Computed values

r2SCAN run on NbW2S6 (Cm), sheet, 1 layer (remark: doubtful: it includes the strain energy of another functional's geometry) finished: energy of formation = -1.01 eV/atom
SCAN run on ordered In₀.₅Al₀.₅N (P3m1) finished: computed widest gap near the Fermi level = 0.541 eV, computed gap between filled and empty levels = 0.541 eV; vs measured: In0.5Al0.5N (alloy, wurtzite, P63mc): optical gap = 2.56 eV (film, sputtered on sapphire, degenerate n-type 10^20-10^21 cm-3, Burstein-Moss shifted)
PBEsol run on Co₂Hf (Fd3̄m), neutral missing Co atom, calculated in a cell of 24 atoms finished: mean outward shift of the defect site's first shell of neighbours = -0.021 Å, largest shift of a host atom = 0.024 Å
PET-OMat-S+D3(BJ) (machine-learned potential) run on In₆SSe₅ (Cm) finished: shear modulus (Hill average) = 13.97 GPa, Young's modulus (Hill average) = 35.81 GPa
PBE run on Si₆Ta₂V (C222) finished: lattice constant a = 4.717 Å, lattice constant b = 8.275 Å, lattice constant c = 6.531 Å, density = 7.574 g/cm³, mean distance to the nearest neighbour = 2.537 Å, shortest distance between two atoms = 2.516 Å
PBEsol run on Si₂Ti, (001) thin film, ~7 Å thick, outermost Si replaced by V finished: work function = 4.42 eV
PW91 run on ordered Si₁.₅Ge₀.₅C(100) (C2), 15.2 Å thick film finished: ionization energy = 4.76 eV
PBEsol run on Mo₆W(112̄0) (R3̄), 11.7 Å thick film finished: surface energy = 3.34 J/m2